| Crystal | System | Functional | Result |
|---|---|---|---|
| wurtzite ZnO with Ca on 25% of the cation sites | (0001) film at +2% biaxial strain, one quasi-random Zn36Ca12O48 cell | r2SCAN+rVV10 | CN_eff(Zn) 4.0; mean bond length around Zn 1.990 angstrom; CN_eff(Ca) 4.3; mean bond length around Ca 2.245 angstrom; CN_eff(O) 3.7; mean bond length around O 2.026 angstrom |
| Ca-doped wurtzite Zn$_{0.67}$Mg$_{0.33}$O with Ca on 16.7% of cation sites | no applied stress, one SQS realization with cell contents Zn$_{24}$Mg$_{16}$Ca$_{8}$O$_{48}$ | r2SCAN+rVV10 | CN_eff(Zn) 4.0; mean bond length around Zn 1.980 angstrom; CN_eff(Mg) 4.0; mean bond length around Mg 1.976 angstrom; CN_eff(Ca) 4.1; mean bond length around Ca 2.205 angstrom |
| rock-salt ZnO co-doped with 16.7 at.% Li and 16.7 at.% Al (cation basis) | no applied stress, one SQS realization with cell contents Zn$_{32}$Li$_{8}$Al$_{8}$O$_{48}$ | r2SCAN+rVV10 | CN_eff(Zn) 5.7; mean bond length around Zn 2.103 angstrom; CN_eff(Al) 5.9; mean bond length around Al 1.938 angstrom; CN_eff(Li) 5.7; mean bond length around Li 2.125 angstrom |
| rock salt ZnO with Li on 4.17% of the cation sites and Y on 4.17% of the cation sites | stress-free, one quasi-random Zn44Li2Y2O48 cell | r2SCAN+rVV10 | CN_eff(Zn) 5.9; mean bond length around Zn 2.127 angstrom; CN_eff(Y) 6.0; mean bond length around Y 2.226 angstrom; CN_eff(Li) 5.6; mean bond length around Li 2.176 angstrom |
| aluminum-doped, cation-deficient ZnO, hexagonal BN-like polymorph with planarity enforced, 4.17% dopant and 2.08% compensating vacancies on cation sites | no applied stress, one SQS realization with cell contents Zn$_{45}$Al$_{2}$O$_{48}$ | r2SCAN+rVV10 | CN_eff(Zn) 4.4; mean bond length around Zn 2.020 angstrom; CN_eff(Al) 4.5; mean bond length around Al 1.851 angstrom; CN_eff(O) 4.3; mean bond length around O 2.008 angstrom |